Computed values

r2SCAN+rVV10 gives monoclinic potassium yttrium hafnium telluride K₂Y₂HfTe₆ (C2/m) a n(Te 5p) per atom summed over filled states of 4.7 and a centre of gravity of the occupied Te 5p states with respect to the top of the valence band of -2.04 eV.
DFT-r2SCAN gives monoclinic strontium rhodium carbide Sr₃RhC₄ (C2/m) an absorptive part ε2 of the interband dielectric function averaged from 800 to 2500 nm of 5.9.
DFT-r2SCAN gives trigonal Sr-Mg-Au-Zn compound SrMgAu₂Zn₂ (P3̄m1) an unscreened Drude plasma energy of 6.05 eV, a smallest eigenvalue of the unscreened plasma frequency tensor of 3.91 eV, a position of the lowest plasmon resonance of 8.24 eV, a LSPR quality factor −ε′/ε″ (λ = 633 nm) of 0.67, a solar absorptance of an opaque sample of 33 % and a visible light transmission (VLT) through a 10 nm film of 38 %.
r2SCAN+U predicts that monoclinic calcium hafnium vanadium oxide Ca₂HfVO₆ (C2/m) has a total magnetic moment per atom of 0.00 μ_B/atom.
r2SCAN+rVV10 gives orthorhombic barium tin sulfide BaSnS₃ (Cmcm) a formation energy per atom of -1.29 eV/atom.
DFT-HSE06 predicts that trigonal Sr-Ca-Cd-Pb compound SrCaCd₂Pb₂ (P3m1) has a calculated electronic band gap Eg with SOC included of 0.00 eV.
r2SCAN+U+rVV10 shifted to the HSE06 gap predicts that Mg2VBr6 (C2/m) has a static refractive index n(0) of 1.85, an optical permittivity ε_opt of 3.44, a n(589 nm) of 1.89, a long-wavelength Δn of 0.038, a birefringence Δn at 589 nm of 0.042 and a constringence of 39.
DFT-r2SCAN gives rhombohedral La-Co-Ni compound La₃Co₇Ni₂ (R3̄m) a volume per atom of 15.6 Å³ per atom.
DFT-r2SCAN gives monoclinic La-Mg-Cu compound LaMg₁₁Cu (C2/m) an absorptive part of the interband relative permittivity at 0.5 eV of 109, an absorptive part of the interband relative permittivity at 0.75 eV of 72, an absorptive part of the interband relative permittivity at 1 eV of 52, an absorptive part of the interband relative permittivity at 1.25 eV of 46, an absorptive part of the interband relative permittivity at 1.5 eV of 40 and an absorptive part of the interband relative permittivity at 2 eV of 17.
DFT-r2SCAN gives tetragonal Zr-Ru-Ag compound Zr₃Ru₂Ag (P4/mmm) an absorptive part of the interband relative permittivity at 3 eV of 14 and an absorptive part of the interband relative permittivity at 5 eV of 10.
DFT-r2SCAN gives orthorhombic La-Zn-In compound La₃ZnIn (Cmcm) a minimum lanthanum–zinc bond distance d_min of 3.27 Å and a minimum lanthanum–indium bond distance d_min of 3.32 Å.
r2SCAN+rVV10 gives C2H6O2S (Cmcm) a B/G ratio of 1.52, a compressional wave velocity of 4.08 km/s, a speed of sound (transverse waves) of 2.41 km/s, a vm of 2.68 km/s, a ΘD of 384 K and an amorphous limit of the lattice thermal conductivity of 1.2 W m-1 K-1.
DFT-r2SCAN gives monoclinic lead gallium fluoride PbGaF₅ (C2/c) a density of states effective mass for electrons of 1.1 mₑ, an effective density of states in the conduction band at 300 K of 2.9e+19 cm⁻³, a splitting between the lowest and second-lowest conduction bands of 0.52 eV, a hole eff. mass of 4.4 mₑ, a hole density-of-states effective mass of 7.0 mₑ and an effective density of states at the valence band edge at 300 K of 4.6e+20 cm⁻³.
DFT-r2SCAN predicts that orthorhombic RhCmO₃ (Pnma) has a n(Rh 4d) per atom summed over filled states of 7.3, a centre of gravity of the occupied Rh 4d states with respect to the top of the valence band of -2.73 eV, a Cm 6d PDOS per atom integrated over occupied states of 1.2, a center of gravity of occupied Cm 6d states relative to the valence band edge Ev of -4.49 eV, a Cm 5f PDOS per atom integrated over occupied states of 7.1 and a center of gravity of occupied Cm 5f states relative to the valence band edge Ev of -1.57 eV.
DFT-r2SCAN predicts that Cu2CdSnS4 (Pmn21) has a bulk modulus of 71 GPa.
DFT-r2SCAN predicts that rhombohedral Mn-Ir-Ga compound MnIr₂Ga₄ (R3̄m) has a shear modulus of elasticity of 56.8 GPa, a Young's modulus of 153 GPa, a Poisson ratio of 0.34, a theoretical density of 11.3 g/cm^3, an inverse volume compressibility of 164 GPa and a universal anisotropy index A^U of 0.58.
r2SCAN+rVV10 predicts that hexagonal Cs-Rb-Na-Bi compound Cs₄RbNaBi₂ (P6̄m2) has a formation energy per atom of -0.50 eV/atom.
DFT-r2SCAN predicts that Sr2RhCuZn6 (Fm-3m) has a reflectance (λ = 450 nm) of 52 %, a reflectance (λ = 550 nm) of 43 %, a reflectance (λ = 633 nm) of 45 % and a reflectance (λ = 650 nm) of 46 %.
DFT-r2SCAN gives orthorhombic Sr-Co-In compound SrCoIn₄ (Pmma) a C11 of 101 GPa, a C12 of 37.9 GPa, a C13 of 25.9 GPa, a C22 of 84.5 GPa, a C23 of 35.4 GPa and a C33 of 80.6 GPa.
DFT-r2SCAN gives cubic Ti-Mn-Sn compound TiMn₄Sn (F4̄3m) an absorptive part of the interband relative permittivity at 0.5 eV of 79, an absorptive part of the interband relative permittivity at 0.75 eV of 54, an absorptive part of the interband relative permittivity at 1 eV of 41, an absorptive part of the interband relative permittivity at 1.25 eV of 42, an absorptive part of the interband relative permittivity at 1.5 eV of 42 and an absorptive part of the interband relative permittivity at 2 eV of 28.
DFT-r2SCAN gives Pd5ZnAl2 (Pbam) a n(Pd 4d) per atom summed over filled states of 9.4, a barycentre of the filled part of the Pd 4d band referenced to the Fermi energy of -3.36 eV, a n(Zn 3d) per atom summed over filled states of 10, a barycentre of the filled part of the Zn 3d band referenced to the Fermi energy of -7.40 eV, a n(Al 3p) per atom summed over filled states of 2.0 and a barycentre of the filled part of the Al 3p band referenced to the Fermi energy of -4.25 eV.
DFT-r2SCAN gives orthorhombic zirconium cobalt boride ZrCo₅B₂ (Immm) a formation energy per atom of -0.24 eV/atom.
DFT-HSE06 predicts that monoclinic rhenium dioxytrifluoride (ReO₂F₃) (P2₁/c) has a calculated minimum vertical gap between the valence and conduction bands of 5.32 eV, a calculated electronic band gap Eg with SOC included of 5.14 eV and a calculated SOC-corrected minimum direct gap of 5.19 eV.
DFT-r2SCAN gives rhombohedral Pd-Cu-Al compound Pd₃CuAl₄ (R3) a ρ × λ (worst axis) of 22.7 ×10⁻¹⁶ Ω m².
DFT-r2SCAN gives CaAgIn5 (P4/mmm) a bulk modulus of 48 GPa.
DFT-r2SCAN predicts that tetragonal Ca-Pd-In compound CaPdIn₆ (P4/mmm) has a spectral extent of optical hyperbolicity of 0.00 eV and an absorptive part ε2 of the interband dielectric function averaged from 800 to 2500 nm of 34.
DFT-r2SCAN predicts that InZr4S8 (F-43m) has an ωp of 1.75 eV, a square root of the mean-square Fermi velocity of 3.40 ×10⁵ m/s and an electrical resistivity times electron MFP of 58.3 ×10⁻¹⁶ Ω m².
DFT-r2SCAN gives Cr4PtGa17 (F-43m) a formation energy per atom of -0.14 eV/atom.
r2SCAN+rVV10 shifted to the HSE06 gap predicts that triclinic C₂₀H₁₅N₃O (P1̄) has a static refractive index n(0) of 1.85, an optical permittivity ε_opt of 3.40, a n(589 nm) of 1.91, a long-wavelength Δn of 0.300, a birefringence Δn at 589 nm of 0.357 and a constringence of 16.
r2SCAN+rVV10 gives orthorhombic strontium scandium indium selenide Sr₂ScInSe₅ (Cmc2₁) a volume per atom of 26.4 Å³ per atom.
r2SCAN+rVV10 gives tetragonal barium calcium palladium antimonide Ba₂CaPd₄Sb₃ (P4̄m2) an absorptive part of the interband relative permittivity at 3 eV of 11 and an absorptive part of the interband relative permittivity at 5 eV of 6.4.
DFT-r2SCAN predicts that tetragonal Cu-Au-Zn compound CuAuZn₂ (I4/mmm) has a formation energy per atom of -0.17 eV/atom.